Simulation summary

* Cs4AuH3 in Pmm2: r2SCAN energy relative to the Pmmm ordering 0.002 meV atom⁻¹
* Ta4WMo3 in Fmmm: r2SCAN-L (remark: doubtful: it includes the strain energy of another functional's geometry) energy relative to the Pmmm ordering 0.562 meV atom⁻¹